monoclinic SnPb₄Se₂Te₃ (No. 8), neutral point defect V(Te) (site 3 of 3), 30-atom cell, from the pure elements by PET-OMAD-S (machine-learned potential) -> defect formation energy 1.88 eV
MgCd2SeTe2 (P3m1), neutral Te vacancy (next to 4 Cd), 24-atom cell, from the pure elements by PBE+D3 (remark: doubtful: it includes the strain energy of another functional's geometry) -> defect formation energy 2.67 eV
orthorhombic Ga₅In₃As₈ (No. 38), neutral point defect V(Ga) (site 1 of 3), 32-atom cell, from the pure elements by DFT (LDA) -> defect formation energy 3.04 eV
monoclinic Al₂Ga₂GeO₈ (No. 12), neutral point defect Oᵢ, 39-atom cell, from the pure elements by SevenNet-l3i5 (machine-learned potential) -> defect formation energy 2.53 eV
trigonal Cd₃Mg₃S₃Te₂Se (No. 157), neutral point defect Te(S), 36-atom cell, from the pure elements by MACE-MPA-0 (machine-learned potential) -> defect formation energy 0.51 eV
trigonal AlGaP₂ (No. 156), neutral point defect V(P) (next to 3 Al and 1 Ga), 36-atom cell, from the pure elements by WC (remark: doubtful: it includes the strain energy of another functional's geometry) -> defect formation energy 3.90 eV
orthorhombic NbScH₂ (No. 47), neutral point defect Nb(Sc), 32-atom cell, from the pure elements by DFT-PBE -> defect formation energy 1.01 eV
monoclinic AlIn₂Cu₃O₆ (No. 12), neutral point defect V(O) (next to 2 Al, 1 Cu and 1 In), 36-atom cell, from the pure elements by MACE-MPA-0 (machine-learned potential) -> defect formation energy 4.29 eV
PtBiTe (P213), neutral Te-on-Bi antisite, 24-atom cell, from the pure elements by DFT-PBEsol -> defect formation energy 0.19 eV
Sn4Ge5Si5 (P1), neutral Li interstitial, 28-atom cell, from the pure elements by DFT (LDA) (remark: doubtful: it includes the strain energy of another functional's geometry) -> defect formation energy -0.08 eV
orthorhombic Al₆NbTa (No. 65), neutral point defect Ta(Al) (site 2 of 3), 32-atom cell, from the pure elements by PET-MAD-S 1.6 (machine-learned potential) -> defect formation energy 1.34 eV
cubic TiH (No. 225), neutral point defect V(H), 54-atom cell, H-rich by DFT (r2SCAN) -> defect formation energy 0.76 eV
tetragonal Ni₄PtCo₂Fe (No. 115), neutral point defect Co(Fe), 32-atom cell, from the pure elements by DFT-PBEsol -> defect formation energy 0.16 eV
tetragonal BiGaSr₃Ba₃O₂ (No. 115), neutral point defect V(Sr) (12-fold site), 30-atom cell, from the pure elements by DFT (r2SCAN) (remark: doubtful: it includes the strain energy of another functional's geometry) -> defect formation energy 0.46 eV
NaKCl2 (P4/mmm), neutral Cl vacancy (next to 4 K and 2 Na), 32-atom cell, from the pure elements by PET-OMat-S+D3(BJ) (machine-learned potential) -> defect formation energy 4.56 eV
rhombohedral B₆P (No. 166), neutral point defect V(P), 28-atom cell, P-rich by PBE+D3(BJ) (remark: doubtful: it includes the strain energy of another functional's geometry) -> defect formation energy 6.81 eV
rhombohedral AlAgTe₂ (No. 166), neutral point defect Te(Ag), 28-atom cell, from the pure elements by DFT-PBEsol -> defect formation energy 0.62 eV
trigonal Mo₄STe₇ (No. 156), neutral point defect Teᵢ, 36-atom cell, from the pure elements by rev-vdW-DF2 (remark: doubtful: the cell, or its vacuum, may be too small for this result) -> defect formation energy 1.80 eV
trigonal Al₂GaN₃ (No. 164), neutral point defect V(N) (next to 3 Al and 3 Ga), 24-atom cell, from the pure elements by MS2 (remark: doubtful: it includes the strain energy of another functional's geometry) -> defect formation energy 4.11 eV
trigonal Si₃Ge₂Sn (No. 156), neutral point defect V(Sn), 24-atom cell, from the pure elements by DFT (LDA) (remark: doubtful: it includes the strain energy of another functional's geometry) -> defect formation energy 1.82 eV
Nb6BC3 (C2), neutral C vacancy (next to 1 B), 30-atom cell, from the pure elements by MACE-MPA-0 (machine-learned potential) -> defect formation energy 1.02 eV
monoclinic Al₂Sc₅N₇ (No. 12), neutral point defect Al(Sc) (site 3 of 3), 42-atom cell, from the pure elements by DFT-PBEsol -> defect formation energy 1.82 eV
Mo4S4SeTe3 (Pm), neutral Se-on-Te antisite (site 3 of 3), 24-atom cell, from the pure elements by DFT (r2SCAN) (remark: doubtful: it includes the strain energy of another functional's geometry) -> defect formation energy -0.76 eV
trigonal GaInPAs (No. 156), neutral point defect V(In) (next to 4 As), 32-atom cell, from the pure elements by PET-OMat-S (machine-learned potential) -> defect formation energy 2.18 eV
Hf4AlN3 (P63/mmc), neutral Hf vacancy (6-fold site), 48-atom cell, from the pure elements by PET-MAD-S 1.6 (machine-learned potential) -> defect formation energy 1.88 eV
WMoTe4 (P-6m2), neutral Te-on-W antisite, 24-atom cell, from the pure elements by PBE+D3(BJ) -> defect formation energy 2.70 eV
rhombohedral NbTaC₂ (No. 166), neutral point defect V(C), 28-atom cell, from the pure elements by DFT (r2SCAN) -> defect formation energy 0.53 eV
rhombohedral Zn₃S₂Se (No. 160), neutral point defect V(Se), 24-atom cell, from the pure elements by DFT-PBEsol -> defect formation energy 3.35 eV
dyscrasite (Ag₃Sb) (No. 25), neutral point defect V(Ag) (site 3 of 3), 32-atom cell, Sb-rich by DFT-PBE -> defect formation energy 0.40 eV
WGeSi (I4mm), neutral Ge vacancy, 27-atom cell, from the pure elements by DFT-PBEsol -> defect formation energy 2.11 eV
rhombohedral Ga₂PAs (No. 160), neutral point defect V(P) (site 2 of 2), 32-atom cell, from the pure elements by DFT-PBE (remark: doubtful: it includes the strain energy of another functional's geometry) -> defect formation energy 2.78 eV
trigonal GaIn₂SbAs₂ (No. 156), neutral point defect V(Sb) (next to 3 Ga and 1 In), 36-atom cell, from the pure elements by r²SCAN+rVV10 (remark: doubtful: it includes the strain energy of another functional's geometry) -> defect formation energy 2.65 eV